Computed values

| formula | space group | case | theory | remark | surface energy [J/m²] | experiment |
|---|---|---|---|---|---|---|
| rhombohedral SrPtZnGa(11-20) slab | R3m | slab thickness = 6.5 Å | PET-OMat-S (machine-learned potential) | - | 0.7 | - |
| tetragonal Pb4SnSe5(100) slab | I4/mmm | slab thickness = 8.8 Å | GGA-PBEsol | doubtful: it includes the strain energy of another functional's geometry | 0.4 | - |
| monoclinic ordered NaCl0.6I0.4(100) slab | C2/m | slab thickness = 6.1 Å | PW91 | - | 0.4 | - |
| trigonal ordered Mg0.5Cd0.5Te(11-20) slab | P3m1 | slab thickness = 4.6 Å | PBE+D4 | doubtful: it includes the strain energy of another functional's geometry | 0.4 | - |
| monoclinic Cr3Te4(001) slab | C2/m | slab thickness = 18.4 Å | r²SCAN | doubtful: it includes the strain energy of another functional's geometry | 0.9 | - |
| tetragonal NdRh2Si2(100) slab | I4/mmm | slab thickness = 6.1 Å | MACE-MPA-0 (machine-learned potential) | - | 1.5 | - |
| ZrTi2C3 | P-3m1 | (10-10) surface, 8.2 Å film | GGA-PBE | - | 3.8 | - |
| monoclinic ordered Ta0.5Nb0.5C(100) slab | C2/m | slab thickness = 4.4 Å | GGA-PBEsol | - | 1.9 | - |
| beta-SbO2 | C2/c | (001) surface, 3.9 Å film | GGA-PBEsol | - | 0.9 | - |
| orthorhombic PtNiSi2(010) slab | Pmc21 | slab thickness = 5.8 Å | PET-OMat-S (machine-learned potential) | - | 1.8 | - |
| low cristobalite (SiO2) | - | (100) face, slab thickness = 10.1 Å | r2SCAN+D3(BJ) | doubtful: it includes the strain energy of another functional's geometry | 2.2 | SiO2 (amorphous): mean surface energy = 0.26 J/m² (296 K, total surface energy, anhydrous, heat of solution) |
| monoclinic ordered NiGe0.5Si0.5(001) slab | P21 | slab thickness = 9.4 Å | PET-OMat-S (machine-learned potential) | - | 0.7 | - |
| NaTl-type LiZn(111) slab | - | slab thickness = 14.2 Å | PBE+D3(BJ) | doubtful: it includes the strain energy of another functional's geometry | 1.1 | - |
| W5Mo | Cmmm | (010) surface, 6.8 Å film | PET-OMat-S (machine-learned potential) | - | 3.1 | - |
| B1 MgSe(001) slab | - | slab thickness = 5.4 Å | LDA | - | 0.4 | - |
| zinc-blende GaN(110) slab | F-43m | slab thickness = 9.5 Å | GGA-PBEsol | - | 1.9 | - |
| tetragonal Nb2Cr2CN(110) slab | P4mm | slab thickness = 8.6 Å | GGA-PBEsol | doubtful | 2.2 | - |
| PdAu | R-3m | (11-20) surface, 10.1 Å film | GGA-PBE | - | 1.3 | - |
| rhombohedral TlVC2(11-20) slab | R3m | slab thickness = 3.5 Å | GGA-PBE | - | 1.2 | - |
| monoclinic IrRh2Al3(001) slab | C2/m | slab thickness = 6.3 Å | GGA-PBEsol | - | 2.1 | - |
| tetragonal RuCuAl4(100) slab | I422 | slab thickness = 5.9 Å | GGA-PBEsol | - | 1.9 | - |
| wurtzite AlP(11-20) slab | P63mc | slab thickness = 3.9 Å | r²SCAN | doubtful: it includes the strain energy of another functional's geometry | 0.8 | - |
| rhombohedral YAlN2(11-20) slab | R-3m | slab thickness = 9.6 Å | GGA-PBEsol | - | 1.9 | - |
| trigonal LiAg2(0001) slab | P-3m1 | slab thickness = 13.7 Å | GGA-PBE | - | 0.6 | - |